Computed values

Q: What does PBEsol ΔSCF on r2SCAN+rVV10 geometries give for an N atom (bonded to 2 C and Zr) of intact adsorbed Zr(NMe2)4 on α-Al2O3 (0001) (hydroxylated, bridging OH: 15.3 nm⁻²) (coverage 0.73 per nm²) (remark: its lab check passed, but had no case like this)?
A: The core-level N 1s binding energy (from the vacuum level of the adsorbate-free surface, calibrated to one measured line) is 401.69 eV.

Q: What does rev-vdW-DF2 on r2SCAN+rVV10 geometries give for the reaction Si-O + HCl → Si-Cl + H-O of one molecule with one Si-O bond in porous organosilicate glass (SiCOH) with two methyl groups to three Si (modelled as Si27C18O45H54) (at one 1.63 Å bond picked for a low transition state, with the attacked Si bonded to 3 O and 1 C, and the leaving O to 2 Si at an angle of 144° to the bond) (remark: the same calculation in r2SCAN+rVV10 missed its lab check on reaction energies; the glass is a bond-switching model)?
A: The reaction energy (from the free gas and the empty glass, negative if favourable) is -0.05 eV.

Q: What does r²SCAN give for interstitial H (charge 0; as H on metal; nearest metals Zn at 1.7 Å, In at 2.4 Å, Zn at 2.7 Å, Zn at 3.0 Å and Zn at 3.8 Å) in reduced-density amorphous InGaZnO4 (ρ = 5.53 g cm⁻³) (remark: not checked against measurements; a learned potential made the glass; the structure isn't a minimum in HSE06; this form is never the stable one in HSE06)?
A: The standard deviation of the whole ESR pattern from In, Ga and H hyperfine splittings is 19.6 mT, the standard deviation of the whole ESR pattern from In, Ga and H hyperfine splittings (without the nucleus that adds most) is 12.8 mT and the participation ratio of the spin (as a share of a cell of about 170 atoms) is 0.038.

Task: estimate the r2SCAN+rVV10 result for GaN:Sc (25 cat%), layered hexagonal structure with the layers fixed flat (clamped to the wurtzite phase's (0001) plane at +2% biaxial strain, one quasi-random Ga36Sc12N48 cell) (remark: not checked against measurements).
Answer: energy relative to the wurtzite film 282.1 meV per formula unit

Q: What does r²SCAN give for an O vacancy holding one H in amorphous In-Ga oxide (In:Ga = 3:1) (Fermi level at the conduction band minimum, against ½O2 and ½H2) (remark: a learned potential made the glass; not checked against measurements; some of its traps are shallow in r2SCAN, and may ionise in a larger cell)?
A: The standard deviation over sites of the formation energy (charge -1) is 0.46 eV.

Q: What does a collision-limit estimate on PBE0-D3(BJ) give for the gas-phase reaction [CaI2]2 → 2 CaI2 (remark: not checked against measurements)?
A: The log10 of an upper bound on the high-pressure rate constant in s⁻¹ (200 °C) is -4.2, the log10 of an upper bound on the high-pressure rate constant in s⁻¹ (300 °C) is -0.4 and the log10 of an upper bound on the high-pressure rate constant in s⁻¹ (400 °C) is 2.2.

Task: estimate the LAK on r2SCAN geometries result for an H atom (of a hydroxyl; nearest O at 0.973 and 2.33 Å; its O has Ga at 1.89 Å (which has 4 O), Ga at 2.00 Å (5 O)) at an O vacancy holding two H (charge +2; as one H on metal and a hydroxyl; the missing O was bonded to 4 Ga; nearest metals Ga at 1.8 Å, Ga at 2.0 Å, Ga at 2.2 Å, Ga at 2.2 Å and Ga at 3.3 Å) in amorphous In-Ga oxide (In:Ga = 1:2) (remark: such values missed their lab check, which had only other elements; a learned potential made the glass).
Answer: quadrupole coupling C_Q of ²H 0.274 MHz and field-gradient asymmetry η 0.12

Q: What does harmonic transition-state theory on r2SCAN+rVV10//rev-vdW-DF2 give for C6* (chain) → 2 CCC* on Ir(211) (chain-C6: a chain of bare carbon atoms) (remark: the same calculation in rev-vdW-DF2 missed its lab check on barriers; a much lower path may exist)?
A: The log10 of the forward rate constant in s⁻¹ (200 °C) is -8.1, the log10 of the forward rate constant in s⁻¹ (300 °C) is -4.2, the log10 of the forward rate constant in s⁻¹ (400 °C) is -1.4 and the log10 of the backward rate constant in s⁻¹ (300 °C, per site at unit coverages) is -7.6.

Q: What does PBE0-D3(BJ) on r2SCAN+rVV10 geometries give for the reaction Si-N + H2O → Si-OH + H-N of one molecule with one Si-N bond in Si-rich a-SiN:H with 13 at.% H (Si52N56H16 model) (at one 1.81 Å bond picked for a low product, with the attacked Si bonded to 1 H, 2 N and 1 Si, and the leaving N to 3 Si at angles of 107° and 133° to the bond) (remark: barely checked against measurements; the glass is a bond-switching model; probably about 0.2 eV too low, to judge by coupled cluster on molecules)?
A: The activation barrier (from the molecule's lowest state beside the bond) is 1.01 eV.

Task: estimate the PBEsol ΔSCF on r2SCAN+rVV10 geometries result for an Al atom (bonded to 3 C, and to O of the surface) of intact adsorbed Al2Me6 on α-cristobalite SiO2(101) with 4.9 single silanols per nm² (coverage 0.61 per nm²) (remark: not checked against measurements; partly dissociated, with a bond stretched by over 18%).
Answer: core-level Al 2p3/2 binding-energy shift (relative to Al bonded to 4 C in gaseous Al2Me6) -0.52 eV

Task: estimate the transition-state theory on HSE06-D3(BJ)//r2SCAN+rVV10 result for the reaction H* + H* → H2(g) (recombinative desorption) at neighbouring atoms of two dimers in one row (Ge-H and Ge-H) on otherwise clean Ge(001)-2×1 in which one Sn atom replaces the first atom's dimer partner (2.56 nm² cell) (remark: r2SCAN+rVV10 missed its lab check on barriers).
Answer: log10 of the rate constant of crossing the barrier in s⁻¹ (300 °C) -0.4, log10 of the rate constant of crossing the barrier in s⁻¹ (400 °C) 1.6 and log10 of the rate constant of crossing the barrier in s⁻¹ (500 °C) 3.1

Task: estimate the ωB97M-V//ωB97X-D3(BJ) result for the gas-phase reaction SiCl3(CH2CH2CH3) + Si(O)(OSiH3)3 → SiCl3(CH2CHCH3) + Si(OH)(OSiH3)3 (second reactant: a molecular model of a non-bridging oxygen, which is an Si-O radical; surface modeled: silica) (remark: not checked against measurements; a lower saddle may exist).
Answer: activation enthalpy at 298 K (from separated reactants, doublet path) -21.8 kJ/mol